At the r²SCAN level, ordered AlP0.25As0.5Sb0.25 (space group P-42m) (uniaxial [110] strain of +2.4%) shows an average lateral strain of -0.594 %.

At the MACE-MPA-0 (machine-learned potential) level, GaB2P3 (space group Imm2) (remark: without LO-TO splitting) shows a top zone-centre optical mode of 482 1/cm.

At the r²SCAN level, Re2WS2Se4 (space group Cm) (remark: doubtful: it includes the strain energy of another functional's geometry) shows a ΔHf of -0.45 eV atom⁻¹.

According to r²SCAN, Mn3LiS4F2 (space group P-3m1) (uniaxial [11-20] strain of +1%) has an electronic density of states near the Fermi level (within about 0.2 eV) of 0.259 states/eV per atom, a spin polarization around the Fermi energy of 95.53 % and a maximum site-projected spin moment of 4.157 Bohr magnetons.

At the HSE level, Sn2In7 (space group P-31m) ((11-20) in-plane biaxial strain of +0.8%) (remark: without LO-TO splitting) shows a top zone-centre optical mode of 98 1/cm.

At the GGA-PBEsol level, Al5Cu (space group P-62m) shows a c-axis resistivity scaling figure of merit (ρ0λ) of 5.325 10⁻¹⁶ Ω m².

According to HSE, ZnScAsO (space group P4/nmm) has a calculated electronic band gap of 1.15 eV.

At the GGA-PBEsol level, BiLi2K (space group Pmmn) shows a harmonic mean of the directional hole effective masses of 0.155 m₀, a GH of 10.71 GPa, a Hill-averaged Young's modulus of 26.28 GPa, an isotropic Poisson ratio (VRH) of 0.227 and a polycrystalline P-wave velocity of 2.807 km s⁻¹.

At the r²SCAN level, BeMgZn2S4 (space group P-42m) (-0.5% biaxial strain in the (100) plane) shows a wavenumber of the lowest-lying optical phonon at the Brillouin zone centre (negative if imaginary) of 94.66 1/cm, a mean clamped-ion dielectric constant of 4.885 and an orientationally averaged refractive index in the long-wavelength limit of 2.210.

At the HSE level, Cu2NbTi (space group P4/mmm) (in the unit cell of TiNbZn2) shows a calculated electronic band gap of 0.00 eV.

At the r²SCAN level, NiCuIn4 (space group P4/mmm) shows a basal-plane resistivity due to electron-phonon scattering at 300 K of 5.076 μΩ cm, a c-axis ρe-ph at 300 K of 5.774 μΩ cm, a λ of 0.275 and an electron mean free path λ (300 K) of 19.35 nm.

According to GGA-PBEsol, Mo2Ta5 (space group R-3m) has a wavenumber of the lowest-lying optical phonon at the Brillouin zone centre (negative if imaginary) of 111.7 1/cm.

According to HSE, Hf3Si4C7 (space group R3m) has a wavenumber of the lowest-lying optical phonon at the Brillouin zone centre (negative if imaginary) of -27.24 1/cm.

According to GGA-PBEsol, CdPb2S3 (space group P-3m1) has a wavenumber of the lowest-lying optical phonon at the Brillouin zone centre (negative if imaginary) of 49.48 1/cm.

According to SevenNet-l3i5 (machine-learned potential), In3AuZr4 (space group P4/mmm) has a wavenumber of the lowest-lying optical phonon at the Brillouin zone centre (negative if imaginary) of 39.61 1/cm.

At the HSE level, InScS2 (space group R-3m) shows an average volume per atom of 22.8 Å^3/atom.